Task: estimate the BEEF-vdW result for FeSeO4 (space group Pmn2_1, #31) (remark: not the ground state).
Answer: max. atomic spin moment ms 3.628 Bohr magnetons

Q: What does vdW-DF3-opt1 give for Zr_Ta in Al4Co2TaTi (space group P4mm, #99) (substituted fraction x = 1/4)?
A: The energy of substitution is -0.41 eV.

Task: estimate the DFT-HSE06 result for the (11-20) face of Sr2P (space group R-3m, #166) (film 8.8 angstroms in thickness).
Answer: EA 2.42 eV

Q: What does SCAN give for BiTlNaRb (space group R3m, #160) (remark: doubtful: it includes the strain energy of another functional's geometry)?
A: The ΔEf is -0.37 eV/atom.

Q: What does mBEEF give for the (0 1 0) face of Sn2Ag2Ba3 (space group C2/m, #12) (film 9.9 angstroms in thickness)?
A: The workfunction is 2.67 eV.

Q: What does DFT-PBEsol give for AgLiCs2Br4 (space group P4mm, #99)?
A: The cell volume per atom is 33.4 A^3/atom.

Task: estimate the DFT-r2SCAN result for neutral Pt_Rh in Sn3PtRh2La3 (space group P31m, #157) (27-atom simulation cell, with respect to the elemental phases).
Answer: formation energy E_f -0.84 eV

Q: What does rMS-RPBEl give for the (1 0 1) face of gamma-CuTi-type AgTi (film 8.1 angstroms in thickness) (remark: doubtful: it includes the strain energy of another functional's geometry)?
A: The surface formation energy is 1.70 J/m2.

Task: estimate the GW (G0W0 from r²SCAN) result for O_S (site 2 of 2) in ZnMgS2 (space group Pna2_1, #33) (substituted fraction x = 1/16).
Answer: calculated largest energy gap near the Fermi level 4.117 eV and calculated ε(lowest unoccupied) − ε(highest occupied) 4.117 eV

Task: estimate the DFT-r2SCAN result for Ge_Ga in Ga2AgNb (space group P4/mmm, #123) (substituted fraction x = 1/16).
Answer: mean density of states in a window of roughly ±0.4 eV centred on EF 0.306 states/eV per atom

Q: What does DFT-PBEsol give for In2AgMnSe4 (space group I-42m, #121)?
A: The mean density of states in a window of roughly ±0.4 eV centred on EF is 0.311 states/eV per atom, the spin polarisation in the vicinity of the Fermi level is -53.03 % and the max. atomic spin moment ms is 3.816 Bohr magnetons.

Task: estimate the DFT-r2SCAN result for the (1 1 0) face of Zn4Cr (space group I4/m, #87) (film 8.4 angstroms in thickness).
Answer: surface formation energy 1.04 J/m2

Task: estimate the DFT-HSE06 result for neutral V_K (12-fold site) in Ruddlesden-Popper Cu2K3F7 (supercell of 24 atoms).
Answer: mean density of states in a window of roughly ±0.4 eV centred on EF 0.047 states/eV per atom, spin polarisation in the vicinity of the Fermi level -99.98 %, total spin moment per cell 5 Bohr magnetons and max. atomic spin moment ms 0.982 Bohr magnetons

Q: What does DFT-HSE06 give for the (11-20) face of Ga2In2BAs5 (space group R3m, #160) (film 8.0 angstroms in thickness)?
A: The EA is 3.87 eV.

Q: What does SevenNet-l3i5 (machine-learned potential) give for neutral Ag_Sc in AgNiSc2 (space group P4/mmm, #123) (32-atom simulation cell, with respect to the elemental phases)?
A: The formation energy E_f is 0.19 eV.

Q: What does DFT-r2SCAN give for a neutral S interstitial in Sc6Se5S (space group C2/m) (36-atom cell, from the pure elements)?
A: The formation energy E_f is 1.90 eV.

Q: What does DFT (LDA) give for a neutral P-on-Br antisite in Zn2PBr (space group I-42d) (32-atom cell) (remark: doubtful: the moment doesn't fit the electron count, so bands are partly filled on this k-mesh)?
A: The calculated largest energy gap near the Fermi level is 1.376 eV and the calculated ε(lowest unoccupied) − ε(highest occupied) is 0.000 eV.

Q: What does BEEF-vdW give for the (1 0 1) face of Mo4Nb5 (space group I4/mmm, #139) (film 12.1 angstroms in thickness)?
A: The mean density of states in a window of roughly ±0.2 eV centred on EF is 0.916 states/eV per atom.

Q: What does DFT-r2SCAN give for Pb_Ga in GaTa2C MAX phase (substituted fraction x = 1/8)?
A: The mean density of states in a window of roughly ±0.4 eV centred on EF is 0.361 states/eV per atom.

Task: estimate the PET-OMat-S+D3(BJ) (machine-learned potential) result for neutral V_N (site 1 of 2) in Ga3Sc2YN6 (space group C2/m, #12) (36-atom simulation cell, with respect to the elemental phases).
Answer: formation energy E_f 3.10 eV

Task: estimate the DFT-HSE06 result for a (10-10) slab of Mo2VCsO8 (around 15 angstroms thick, outermost molybdenum swapped out for tungsten).
Answer: calculated band gap 1.00 eV

Task: estimate the DFT-PBEsol result for AlNa2BS4 (space group C2, #5).
Answer: median optical excitation energy 6.405 eV

Task: estimate the DFT-HSE06 result for neutral V_Ti (site 1 of 2) in ZnTi3O (space group Cmcm, #63) (supercell of 30 atoms).
Answer: mean density of states in a window of roughly ±0.4 eV centred on EF 0.466 states/eV per atom

Task: estimate the DFT (LDA) result for AgPd6Fe2 (space group C2/m, #12) (remark: doubtful: it includes the strain energy of another functional's geometry).
Answer: ΔEf 0.01 eV/atom